At the HSE level, interstitial zinc (Zn_i) diffusion in c-BN (path: the lowest for long-range travel, charge +2) (remark: a rival form or path lies close; not checked against measurements) shows a lowest principal value of the saddle's elastic dipole less the ground state's orientation average (positive if it expands the crystal) of -8.0 eV, a middle principal value of the saddle's elastic dipole less the ground state's orientation average (positive if it expands the crystal) of -0.9 eV and a highest principal value of the saddle's elastic dipole less the ground state's orientation average (positive if it expands the crystal) of 20.3 eV.
At the CCSD(T)//ωB97X-D3(BJ) level, the gas-phase electron-impact dissociative ionization e + GeF2(NH2)2 → GeF2(NH2)⁺ + NH2 + 2e (remark: not checked against measurements) shows a thermochemical threshold energy at 0 K of 12.34 eV.
According to HSE06 (relaxed in HSE06), N_O in amorphous Ga-Zn oxide (Ga:Zn = 5:1) (in place of an O atom that had three Ga nearest neighbors at 1.85, 1.85 and 1.89 Å) (remark: a learned potential made the glass; not checked against measurements, and a related check on crystals missed; one site in one model) has an effective correlation energy U of -1.16 eV.
At the RPBE//rev-vdW-DF2 level, Co(PF3)3* → Co(PF3)2* + PF3* on Si-terminated CoSi2(111) (remark: this method puts whole depositions too far uphill) shows a reaction energy (each species adsorbed separately) of -1.08 eV.
At the HSE06 on r²SCAN+rVV10 geometries level, layered hexagonal (held flat) AlN with In on 8.33% of the cation sites (clamped to the wurtzite phase's (0001) plane at +3% biaxial strain, one quasi-random Al44In4N48 cell) (remark: not checked against measurements) shows a highest filled level relative to the wurtzite film's (aligned at the anions) of 0.94 eV and a lowest empty level relative to the wurtzite film's (aligned at the anions) of 0.77 eV.
At the GGA-PBEsol level, antipolar Pbca-ZrO2 with 6.25% of the host cations replaced by lutetium and 6.25% by tantalum (0 GPa, Zr28Lu2Ta2O64 quasirandom supercell, single configuration) (remark: not checked against measurements) shows a shortest edge of the pseudocubic cell of 5.022 Å, a middle edge of the pseudocubic cell of 5.073 Å and a longest edge of the pseudocubic cell of 5.246 Å.
At the LDA on r²SCAN+rVV10 geometries level, a free-standing (011) film of 4 cation layers cut from polar orthorhombic (Pca21) HfO2 (polar axis c, bare) (remark: not checked against measurements; includes the effect of the field from its faces' net charge; it may have no barrier to the lower form; only metastable) shows an excess energy per surface area (mean of both faces, relative to the crystal) of 1.998 J/m² and an energy relative to the bulk monoclinic (P21/c) phase of 1206.2 meV per cation.
According to harmonic transition-state theory on optB88-vdW//rev-vdW-DF2, the reaction Mo(N(CH3)2)4(NH2)* → Mo(N(CH3)2)4(NH)* + H* on Mo/N-terminated β-Mo2N(001) (remark: the same calculation in rev-vdW-DF2 missed its lab check on barriers) has a log10 of the forward rate constant in s⁻¹ (200 °C) of 2.1, a log10 of the forward rate constant in s⁻¹ (300 °C) of 4.0, a log10 of the forward rate constant in s⁻¹ (400 °C) of 5.3 and a log10 of the backward rate constant in s⁻¹ (300 °C, per site at unit coverages) of -1.3.
According to HSE06 on r²SCAN geometries, an O atom (neighbours Ga at 1.86 Å (which has 4 O), Ga at 1.96 Å (5 O), Zn at 2.09 Å (4 O), In at 2.61 Å (5 O); 3.42 Å from the defect) at an O vacancy holding two H (charge +1; as H2; the missing O was bonded to 2 In and 1 Ga; nearest metals In at 2.1 Å, Ga at 2.3 Å, In at 3.0 Å, Ga at 3.7 Å and Ga at 3.8 Å) in InGaZnO4 (amorphous) (remark: not checked against measurements; a learned potential made the glass; it may ionize in a larger cell; this form is never the stable one in HSE06) has an isotropic ¹⁷O hyperfine coupling of -74.6 MHz, a principal ¹⁷O hyperfine value (smallest in size) of -68.4 MHz, a principal ¹⁷O hyperfine value (middle in size) of -68.5 MHz and a principal ¹⁷O hyperfine value (largest in size) of -86.7 MHz.
At the r²SCAN-D4//PBE0-D3(BJ) level, the gas-phase reaction CoCp(vtms)(CO) → CoCp(vtms) + CO (vtms: vinyltrimethylsilane) (remark: this method missed its lab check; the functionals disagree widely) shows a bond dissociation enthalpy at 298 K of 166.0 kJ/mol.
At the RPBE//rev-vdW-DF2 level, SiI4 on Si-terminated Mo5Si3(110) (remark: the same calculation in rev-vdW-DF2 missed its lab check) shows an adsorption energy (negative if bound) of -0.74 eV and a formation energy (against HI(g), SiH4(g) and H2(g)) of -3.06 eV.
At the ωB97X-D3(BJ) level, gaseous W(C6H6)2 (name: bis(benzene)tungsten) shows a W-C distance (center to ligand) of 2.275 Å and a C6H6-W-C6H6 angle of 180 degrees.